{"formula": "bare Rh(111) surface", "case": "ordered monolayer of the thiol C10H5F17S (R-SH → RS* + ½ H2, R = 1H,1H,2H,2H-perfluorodecyl)", "xc": "BEEF-vdW on rev-vdW-DF2 geometries", "remark": "not checked against measurements; a small difference, which magnifies errors", "reaction energy per added molecule (on going from 2.30 to 2.68 per nm², negative if favourable) [eV]": -3.6, "reaction energy per added molecule (on going from 2.68 to 3.22 per nm², negative if favourable) [eV]": -2.4}
{"formula": "wurtzite AlN", "sg": "#186", "case": "zirconium on the aluminum site adjacent to hydrogen in an interstitial position, charge +1, spin 1/2, about Cs symmetry, nucleus: N with 4 Al at 1.89 to 1.90 Å, 2.29 Å from the atom with the most spin", "xc": "r2SCAN on HSE06 geometries", "remark": "this charge is never the stable one; in a test radical the isotropic part was over 25% off the all-electron value", "isotropic ¹⁴N hyperfine coupling a [MHz]": 10.1, "axial ¹⁴N hyperfine coupling b (A∥ = a + 2b) [MHz]": 3.86}
{"formula": "Ru(0001), with a quarter layer of O in hcp hollows (2×2)", "case": "O atom (bonded to H and C; donating an H bond to O) of intact adsorbed 2,2,6,6-tetramethyl-3,5-heptanedione (enol), coverage 0.57 per nm²", "xc": "RPBE ΔSCF on r2SCAN+rVV10 geometries", "remark": "not checked against measurements", "core-level O 1s binding-energy shift (relative to O bonded to H and C in gaseous Hthd, after adding the adsorbate-free surface's work function) [eV]": -0.52}
{"formula": "zinc-blende GaAs", "sg": "F-43m", "case": "interstitial Ag, in the lowest form on its migration path", "xc": "HSE06", "remark": "a rival form or path lies close; the same calculation in r2SCAN missed its lab check", "isotropic principal value of the elastic dipole (positive if it expands the crystal) (charge +1, Fermi level at the valence band top) [eV]": 8.0}
{"formula": "clean Si(111)-2×2 with adatoms", "case": "band of the Si-Ge stretch of GeH3 bonded to Si (mixed with the motion of the slab's own bonds; 2 modes per cell) at the reacting site after the step Ge2H6(g) → GeH3* + GeH3* (at an adatom and the nearest rest atom (bare Si and bare Si)), 1.5 nm² cell", "xc": "rev-vdW-DF2", "remark": "the product may have lower forms; less sure, as it couples to atoms that were held", "harmonic wavenumber (intensity-weighted mean) [cm-1]": 420}
{"formula": "CH₃C(O)₂CHC(C)O* dissociation into CH₃C(O)O* and CHC(C)O* on Ir(100)", "xc": "optB88-vdW//rev-vdW-DF2", "remark": "the same calculation in rev-vdW-DF2 missed its lab check", "activation barrier from the adsorbed reactant [eV]": 0.81}
{"formula": "4H-SiC", "case": "scandium on the silicon site adjacent to oxygen in an interstitial position, lowest-energy structure taken separately for each charge", "xc": "HSE06", "remark": "not checked against measurements", "relaxation volume (charge 0) [Å³]": 18.6, "slope of the formation energy with tensile biaxial strain in the (001) plane (charge 0) [meV/%]": -684, "slope of the formation energy with tensile strain under uniaxial stress along [100] (charge 0, minimum over orientations) [meV/%]": -325, "slope of the formation energy with tensile strain under uniaxial stress along [100] (charge 0, maximum over orientations) [meV/%]": -163}
{"formula": "polar o-phase (Pca21) ZrO₂ (011) film with 8 layers of metal ions and vacuum on both sides", "case": "c as the polar axis, 1 surface oxygen exchanged one-for-one for NH on each side per 38 Å² cell", "xc": "HSE06 on r2SCAN+rVV10 geometries", "remark": "not checked against measurements; the bare film is only metastable; it may have no barrier to the lower form; sensitive to the arrangement of H; only metastable", "change in ionisation energy from the bare film (from the bulk band edge, mean of both faces) [eV]": -0.10}
{"formula": "OH-terminated α-cristobalite SiO₂(101) bearing 4.9 single Si–OH groups per square nanometer", "case": "C atom (bonded to 3 C and Y; one of 3 alike) of intact adsorbed Y(EtCp)3, adsorption density 0.61 nm⁻²", "xc": "r2SCAN ΔSCF on r2SCAN+rVV10 geometries", "remark": "its lab check passed, but had no case like this", "core-level C 1s binding energy (from the vacuum level of the adsorbate-free surface, calibrated to one measured line) [eV]": 289.03}
{"formula": "reactant complex of the gas-phase addition Mo((CH3)3CN)2Cl2 + BH3 → MoH(BH2NC(CH3)3)((CH3)3CN)Cl2", "case": "in the singlet electronic state", "xc": "ωB97X-D3(BJ)", "entropy at 298 K and 1 bar relative to the separated reactants [J/(mol K)]": -141.7, "Mo-B distance (additional bond between the two reactants) [Å]": 2.61, "Mo-B Mayer bond order (additional bond between the two reactants)": 0.17, "Cl-B distance (additional bond between the two reactants) [Å]": 1.91, "Cl-B Mayer bond order (additional bond between the two reactants)": 0.78, "total Hirshfeld charge on the first reactant's atoms [e]": 0.22}
{"formula": "(0001)-oriented β-Si₃N₄ with 6.0 OH and 6.0 NH surface species per nm²", "case": "gain peak (mostly the N-H stretch of hydrogen-bonded NH bonded to two Si) in the infrared difference spectrum (after less before, reacting groups only, field normal to the surface, 20 cm-1 line width) of the step O-H* + Hf(NMe2)4 → O-Hf(NMe2)3* + HNMe2, 1.5 nm² per periodic cell", "xc": "r2SCAN+rVV10", "remark": "not checked against measurements; the product may have lower forms", "infrared intensity gained (per cell, as that of one line of the same height) [km/mol]": 53}
{"formula": "monoclinic HfO₂", "case": "nitrogen on the oxygen site adjacent to niobium on the hafnium site, charge -1, spin 1/2, on the O site with 4 Hf at a mean 2.20 Å, about C1 symmetry, nucleus: O with 2 Hf at 2.01 to 2.14 Å and 1 Nb at 2.05 Å, 2.05 Å from the atom with the most spin", "xc": "r2SCAN on HSE06 geometries", "remark": "the sign means little, as η is near 1", "quadrupole coupling eQVzz/h of ¹⁷O [MHz]": -1.54}
{"formula": "protonolysis channel of the gas-phase HfCl₄ + (CH₃)₂NNH₂ reaction leading to Hf(CH₃N(CH₃)NH)Cl₃ + HCl", "xc": "transition-state theory with Eckart tunneling on r2SCAN-D4//ωB97X-D3(BJ)", "remark": "the same calculation in ωB97M-V missed its lab check on rates", "log10 of the rate constant in cm³ molecule⁻¹ s⁻¹ (100 °C, high-pressure limit)": -16.7, "log10 of the rate constant in cm³ molecule⁻¹ s⁻¹ (200 °C, high-pressure limit)": -16.3, "log10 of the rate constant in cm³ molecule⁻¹ s⁻¹ (300 °C, high-pressure limit)": -16.0, "log10 of the rate constant in cm³ molecule⁻¹ s⁻¹ (400 °C, high-pressure limit)": -15.7}
{"formula": "amorphous InGaZnO₄ cooled from the melt at 3 K/ps", "case": "O atom (bonded to 2 In and 1 Zn; to 3 In and 1 Ga without the defect; 3.50 Å from the defect) at an O vacancy holding one H (charge -1; as H on metal; the missing O was bonded to 1 In, 1 Ga and 1 Zn; nearest metals Ga at 1.6 Å, In at 1.9 Å, Zn at 1.9 Å, Ga at 3.2 Å and In at 3.5 Å)", "xc": "r2SCAN", "remark": "such values missed their lab check; a learned potential made the glass; metals trap two of the electrons, and in HSE06 such forms are almost never as stable as charge +1; includes a lasting rearrangement of the glass", "quadrupole coupling C_Q of ¹⁷O [MHz]": 3.55, "field-gradient asymmetry η": 0.39}
{"formula": "InSb (F-43m) with Si on 1.56% of the In sites (2.3×10²⁰ cm⁻³)", "case": "periodic array of neutral dopants, at the undoped r2SCAN+rVV10 lattice, no spin-orbit coupling", "xc": "r2SCAN", "remark": "the same calculation in HSE06 missed its lab check", "rise of the absorption edge (undoped host with as many electrons in rigid bands) [eV]": 0.889, "optical effective mass (undoped host with as many electrons in rigid bands) [m_e]": 0.161, "unscreened plasma energy (undoped host with as many electrons in rigid bands) [eV]": 1.39}
{"formula": "H_O in a-InSiO (In:Si = 14:1)", "case": "mean over 8 sites with 4 In around the site, Fermi level at the conduction band minimum, against ½O2 and ½H2", "xc": "HSE06", "remark": "a learned potential made the glass; not checked against measurements", "formation energy (charge +1) [eV]": 2.56}
{"formula": "a-SiOₓ (x = 1.5, Si₄₄O₆₆ model)", "case": "one triplet O2 molecule, at the minimum-energy site of one simulation cell, centre 2.99 Å from the closest atom of the guest-free glass, closest contact O···O = 2.93 Å", "xc": "rev-vdW-DF2 on r2SCAN+rVV10 geometries", "remark": "not checked against measurements; the glass is a bond-switching model; the search can miss sites where the gas takes an electron or reacts", "solution energy (from the free gas, negative if bound) [eV]": -0.27}
{"formula": "a-In-Zn-O (cation ratio In:Zn = 2:1)", "case": "In atom (bonded to 6 O; to 5 O without the defect; 2.50 Å from the defect) at interstitial H (charge -1; as a hydroxyl; nearest metals Zn at 2.3 Å, In at 2.5 Å, In at 2.7 Å, In at 2.8 Å and In at 2.9 Å)", "xc": "r2SCAN", "remark": "such values missed their lab check, which had only other elements; a learned potential made the glass; it may ionize in a larger cell; metals trap two of the electrons, and in HSE06 such forms are almost never as stable as charge +1; the sign means little, as η is near 1", "quadrupole coupling C_Q of ¹¹⁵In [MHz]": 175, "field-gradient asymmetry η": 0.97}
{"formula": "pristine (0001) face of the α polymorph of Al₂O₃", "case": "ordered monolayer of the carboxylic acid C7H5F9O2 (R-COOH → RCOO* + H*, R = 1H,1H,2H,2H-perfluorohexyl, H* on a surface anion), molecules packed at 2.04 per nm², 2 to a cell", "xc": "rev-vdW-DF2", "remark": "this kind of calculation missed its lab check; such tilts were far too large; includes a rearrangement of the surface; a surface atom has sunk, which raises the work function, and another form may be as low", "mean tilt of the tails from the surface normal [degrees]": 70.5}
{"formula": "PF adsorbed on Co/Si-terminated CoSi2(110)", "xc": "rev-vdW-DF2", "shortest bond from adsorbate P to surface Co [Å]": 2.26, "shortest bond from adsorbate P to surface Si [Å]": 2.40, "F-P bond length within the adsorbate [Å]": 1.63}
{"formula": "regular Si–O bond near the SiO₂/Al₀.₂₅Ga₀.₇₅N interface on the polar faces", "case": "1.4 Å into the amorphous SiO2 from interface 2, the N face, (000-1), of Al0.25Ga0.75N against SiO2, total charge 0, reaction: Si-O + H2 → Si-H + H-O", "xc": "r2SCAN+rVV10", "remark": "one path at one site in one model; the bonds that change differ from those named; the reactants have a lower arrangement; the products have a lower arrangement; not checked against measurements", "reaction energy (final less initial state) [eV]": 1.81}
{"formula": "2-atom Nb cluster on bare NiSi(010) (Pnma setting, b the shortest axis)", "case": "most stable structure found, including reactions with the surface", "xc": "r2SCAN+rVV10", "remark": "this method missed its lab check; it reacts with the surface, and a lower structure may well be missing; the thin slab distorts; the surface is metastable, as it has a lower form", "energy per atom relative to the bulk metal [eV]": 0.05, "binding energy per atom against free atoms (positive if bound) [eV]": 6.71}
{"formula": "the aqueous cleavage of the Si-N bond of SiF3-NHSiF3 (a cluster model of silicon nitride) by acid hydrolysis with H3O⁺", "case": "3 further explicit waters, etchant at 1 mol/L, associative path", "xc": "ωB97M-V/SMD//B3LYP-D4", "remark": "this method missed its lab check; probably too high, as the hydronium must stay beside the bond", "electronic energy of the reactant complex relative to the separated reactants [kJ/mol]": -25.0, "electronic energy of the first transition state relative to the separated reactants (Si-O forms) [kJ/mol]": -28.7, "electronic energy of the first intermediate relative to the separated reactants (adduct) [kJ/mol]": -43.5, "electronic energy of the second transition state relative to the separated reactants (H transfer) [kJ/mol]": -23.7, "electronic energy of the second intermediate relative to the separated reactants (adduct) [kJ/mol]": -40.6, "electronic energy of the third transition state relative to the separated reactants (H transfer) [kJ/mol]": -18.2}
{"formula": "Y solute at the Σ9(221)[1-10] STGB in bcc Mo", "case": "substitutional at the most compressed Mo site, one solute per 0.89 nm²", "xc": "r2SCAN", "remark": "this method missed its lab check", "segregation energy from a substitutional site in bulk Mo (negative if bound) [eV]": 0.50}